First-principles data

CHfN<sub>2</sub>Ti<sub>2</sub> (space group I4/mmm) was studied in MACE-MPA-0 (machine-learned potential), where its enthalpy of formation equals -1.49 eV atom⁻¹. Cu<sub>2</sub>Sc (space group I4/mmm) was studied in LDA, where its volume per atom equals 13.9 Å^3/atom.